Calculated properties

orthorhombic ZrV2WN2 (Pmma) by r2SCAN+SOC => DOS near E_F (about ±0.4 eV) 0.481 states/eV per atom
monoclinic Cu2HgGeS2Te2 (C2) by SevenNet-l3i5 (machine-learned potential) => G_VRH 16.56 GPa, polycrystalline Young's modulus (Hill) 45.27 GPa, ν_H 0.367, longitudinal acoustic velocity (polycrystalline average) 3.604 km s⁻¹, polycrystalline transverse sound velocity 1.652 km s⁻¹, θ_D from elastic constants 190.5 K